Calculations on Bi₃Rb₄Te₈U in R3̄m, No. 166 with r2SCAN+rVV10 yield a nearest neighbours (Bi–Te) of 3.16 Å, a nearest neighbours (U–Te) of 3.18 Å and a nearest neighbours (Rb–Te) of 3.63 Å.
With r²SCAN, we obtain for Cs2Au2Si in C2/c a nearest neighbours (Au–Si) of 2.47 Å and a nearest neighbours (Cs–Au) of 3.62 Å.
Calculations on ClFeO₂Sr in C2/m, No. 12 with r2SCAN+U yield a nearest neighbours (Fe–O) of 1.89 Å, a nearest neighbours (Sr–O) of 2.41 Å and a nearest neighbours (Sr–Cl) of 3.00 Å.
Calculations on GeSeTe₃Zr in Cmc2₁, No. 36 with r2SCAN+rVV10 yield a nearest neighbours (Ge–Se) of 2.53 Å, a nearest neighbours (Ge–Te) of 2.69 Å, a nearest neighbours (Te–Te) of 2.74 Å and a nearest neighbours (Zr–Se) of 2.88 Å.
With r2SCAN+U, we obtain for CrO₃Sr in P2₁/m, No. 11 a nearest neighbours (Cr–O) of 1.83 Å and a nearest neighbours (Sr–O) of 2.67 Å.
With r²SCAN, we obtain for In₂ScY₄ in R3̄m, No. 166 a nearest neighbours (Y–In) of 3.07 Å and a nearest neighbours (Y–Sc) of 3.28 Å.
Calculations on C₂₂H₂₈Cl₆O₂Sn₂ in P1̄, No. 2 with r2SCAN+rVV10 yield a nearest neighbours (H–C) of 1.08 Å, a nearest neighbours (C–C) of 1.38 Å, a nearest neighbours (C–O) of 1.45 Å, a nearest neighbours (Sn–C) of 2.14 Å and a nearest neighbours (Sn–Cl) of 2.36 Å.
Calculations on Ba₂Rh₁₂Si₇ in P6̄, No. 174 with r²SCAN yield a nearest neighbours (Rh–Si) of 2.31 Å and a nearest neighbours (Ba–Rh) of 3.14 Å.
Calculations on Hg₄NaRb in P6/mmm, No. 191 with r²SCAN yield a nearest neighbours (Hg–Hg) of 2.98 Å, a nearest neighbours (Na–Hg) of 3.36 Å and a nearest neighbours (Rb–Hg) of 3.85 Å.
With r²SCAN, we obtain for GeN₂V₄Zn in P6̄m2, No. 187 a nearest neighbours (V–N) of 1.99 Å, a nearest neighbours (V–Ge) of 2.64 Å and a nearest neighbours (V–Zn) of 2.73 Å.
With r²SCAN, we obtain for AmNaO₄Ti in P2₁/m, No. 11 a nearest neighbours (Ti–O) of 1.74 Å, a nearest neighbours (Am–O) of 2.27 Å and a nearest neighbours (Na–O) of 2.27 Å.
With r²SCAN, we obtain for Al₂InMg₅ in I4/mcm, No. 140 a nearest neighbours (Al–Al) of 2.61 Å, a nearest neighbours (Mg–Al) of 2.84 Å and a nearest neighbours (Mg–In) of 3.01 Å.
Calculations on Bi₂Rb₃SmTe₆ in C2/m, No. 12 with r2SCAN+rVV10 yield a nearest neighbours (Bi–Te) of 3.16 Å, a nearest neighbours (Sm–Te) of 3.16 Å and a nearest neighbours (Rb–Te) of 3.63 Å.
Calculations on Au₅SbSi in P4/mmm, No. 123 with r²SCAN yield a nearest neighbours (Au–Si) of 2.59 Å, a nearest neighbours (Au–Au) of 2.83 Å and a nearest neighbours (Au–Sb) of 3.01 Å.
With r²SCAN, we obtain for PScTe in Pnma, No. 62 a nearest neighbours (P–P) of 2.39 Å, a nearest neighbours (Sc–P) of 2.72 Å and a nearest neighbours (Sc–Te) of 2.93 Å.
With r²SCAN, we obtain for MoRh₆W in P6̄m2, No. 187 a nearest neighbours (Mo–Rh) of 2.68 Å and a nearest neighbours (W–Rh) of 2.68 Å.